First-principles data

Crystal  Space group  Functional  Result
HfGeSi₄N₈  Pm, no. 6  GGA-PBE  enthalpy of formation -0.88 eV atom⁻¹
Ti₂NbCN₂  P3̄m1, no. 164  GGA-PBE  bulk elastic modulus 279 GPa